{"compound": "FeMn₃Te₄", "space_group": "C2/m", "method": "DFT (PBE)", "average of the 8 shortest interatomic distances from the Fe site [Å]": 2.871}